crystal	system	functional	remark	log10 θeq of the intact molecule at 250 °C, neglecting reactions
bare TiN(100) surface	dicarbonyl(cyclopentadienyl)(ethyl)ruthenium adsorbed on a full inhibitor layer of bis(dimethylamino)dimethylsilane (bound by SiMe2(NMe2)2 → SiC4H12N* + C2H6N*; 1.1 per nm²), less one molecule per cell,, at a gas pressure of 10 Pa, in a 1.78 nm² simulation cell	transition-state theory on rev-vdW-DF2//r²SCAN+rVV10	not checked against measurements; with estimated vibrations	-6.8